DFT results

Formula & Case & Functional & Remark & ¹¹⁵In NMR quadrupolar coupling parameter C_Q [MHz] & η$_{Q}$ \\
\hline
amorphous InGaZnO$_{4}$ & In atom (with a share of the trapped electrons; neighbours O at 2.10, 2.10, 2.20, 2.29 and 2.42 Å; nearest metal Ga at 3.16 Å; 2.12 Å from the defect) at an O vacancy (charge 0; the missing O was bonded to 1 In, 1 Ga and 1 Zn; nearest metals Ga at 1.8 Å, In at 2.1 Å, Zn at 2.4 Å, Ga at 2.8 Å and Ga at 3.2 Å) & LAK on r²SCAN geometries & such values missed their lab check, which had only other elements; a learned potential made the glass; it may ionize in a larger cell; the sign means little, as η is near 1 & -245 & 0.93 \\